First-principles data

[LDA] ordered Sn3.5Si2.5Pb (R3m) (remark: doubtful: it includes the strain energy of another functional's geometry): heat of formation = 0.23 eV atom⁻¹
[TM] ScMn2Ga5 (I4/mmm), AFM, alternating (101) planes: DOS near EF (about ±0.4 eV) = 0.700 states/eV per atom, highest spin moment of any atom = 2.657 Bohr magnetons
[PBEsol] HfRh5 (Cmmm), +1% (001) biaxial strain: DOS near EF (about ±0.2 eV) = 1.167 states/eV per atom, energy relative to the unstrained structure = 3.445 meV per atom, average in-plane normal stress (+ tensile, − compressive) = 3.691 GPa
[mTASK] CdHg3Zn3Te7 (R3m): theoretical band gap = 0.74 eV
[WC] Ba3Hg4Ge2 (C2/m) (remark: doubtful: it includes the strain energy of another functional's geometry): heat of formation = -0.55 eV atom⁻¹
[PBEsol] NbMnPd6 (P4/mmm): magnetic moment = 0.57 Bohr magnetons per atom
[HSE06] ScNiZnAl (F-43m): heat of formation = -0.51 eV atom⁻¹
[MACE-MPA-0 (machine-learned potential)] Pt4Pd4Ga (I4/mmm), keeping the Pt4Ni4Ga lattice: bulk elastic modulus = 405 GPa